DFT results

amorphous 82.4SiO2-17.6P2O5 (mol%); r2SCAN+rVV10 (remark: a learned potential made the glass); material density 2.387 g/cm³; Young's modulus of elasticity 65.6 GPa; average cation coordination number 4.05; average bond distance 1.601 angstrom; energy of formation -2.72 eV/atom
a-W45B40Mo15; r2SCAN meta-GGA (remark: a learned potential made the glass); material density 13.92 g/cm³; mean coordination number 11.3; average bond distance 2.575 angstrom; energy of formation 0.00306 eV/atom
amorphous Si57Ca18Al13Ge12 oxide; r2SCAN+rVV10 (remark: a learned potential made the glass); material density 2.711 g/cm³; Young's modulus of elasticity 65.8 GPa; average cation coordination number 4.40; average bond distance 1.856 angstrom; energy of formation -2.92 eV/atom
a-Ge50Sb10Sn5Te35; r2SCAN+rVV10 (remark: a learned potential made the glass); material density 5.633 g/cm³; Young's modulus of elasticity 38.1 GPa; mean coordination number 3.24; average bond distance 2.670 angstrom; energy of formation 0.0731 eV/atom
amorphous 79ZnO-21GeO2 (mol%); r2SCAN+rVV10 (remark: a learned potential made the glass); material density 5.240 g/cm³; Young's modulus of elasticity 84.5 GPa; average cation coordination number 4.21; average bond distance 1.940 angstrom; energy of formation -1.62 eV/atom
a-Ge18Te45.9S36.1; a learned potential; mass density ρ_m 4.276 g/cm³; number density of atoms 30.93 atoms/nm³; mean coordination number 2.475
amorphous 75.1SnO2-19WO3-5.8In2O3 (mol%); r2SCAN+rVV10 (remark: a learned potential made the glass); material density 6.599 g/cm³; Young's modulus of elasticity 108 GPa; average cation coordination number 5.71; average bond distance 2.039 angstrom; energy of formation -1.84 eV/atom
B32Cu31Zr19Ta18 metallic glass; r2SCAN meta-GGA (remark: a learned potential made the glass); material density 9.208 g/cm³; mean coordination number 11.2; average bond distance 2.617 angstrom; energy of formation -0.188 eV/atom
a-Sb18Si18Te64; r2SCAN+rVV10 (remark: a learned potential made the glass); material density 5.044 g/cm³; Young's modulus of elasticity 18.4 GPa; mean coordination number 2.62; average bond distance 2.692 angstrom; energy of formation 0.00927 eV/atom
a-Sb26Ge12S49Se13; r2SCAN+rVV10 (remark: a learned potential made the glass); material density 3.846 g/cm³; Young's modulus of elasticity 18.0 GPa; mean coordination number 2.53; average bond distance 2.424 angstrom; energy of formation -0.237 eV/atom
Co62B23Mo15 metallic glass; r2SCAN meta-GGA (remark: a learned potential made the glass); material density 8.624 g/cm³; mean coordination number 12.1; average bond distance 2.446 angstrom; energy of formation 0.0349 eV/atom
amorphous 58.2MgO-24.8Al2O3-17Ta2O5 (mol%); a learned potential; mass density ρ_m 4.747 g/cm³; number density of atoms 82.93 atoms/nm³; average cation coordination number 5.013
amorphous Fe70P17C7B6; r2SCAN meta-GGA (remark: a learned potential made the glass); material density 6.963 g/cm³; mean coordination number 11.5; average bond distance 2.479 angstrom; energy of formation -0.0256 eV/atom
a-Ge43Sb20Sn6S31; r2SCAN+rVV10 (remark: a learned potential made the glass); material density 4.716 g/cm³; Young's modulus of elasticity 41.8 GPa; mean coordination number 3.22; average bond distance 2.534 angstrom; energy of formation -0.0546 eV/atom
amorphous Al54Si30Y16 oxynitride with 20% N; r2SCAN+rVV10 (remark: a learned potential made the glass); material density 3.348 g/cm³; Young's modulus of elasticity 140 GPa; average cation coordination number 4.59; average bond distance 1.893 angstrom; energy of formation -2.83 eV/atom
a-Si0.57Y0.3Al0.13O0.63N0.77; r2SCAN+rVV10 (remark: a learned potential made the glass); material density 3.740 g/cm³; Young's modulus of elasticity 150 GPa; average cation coordination number 4.74; average bond distance 1.996 angstrom; energy of formation -2.20 eV/atom
a-Sb55Si15Te23S7; r2SCAN+rVV10 (remark: a learned potential made the glass); material density 5.345 g/cm³; Young's modulus of elasticity 29.7 GPa; mean coordination number 2.94; average bond distance 2.739 angstrom; energy of formation 0.0288 eV/atom
Fe70Co18B12 metallic glass; r2SCAN meta-GGA (remark: a learned potential made the glass); material density 7.676 g/cm³; mean coordination number 12.5; average bond distance 2.514 angstrom; energy of formation 0.0490 eV/atom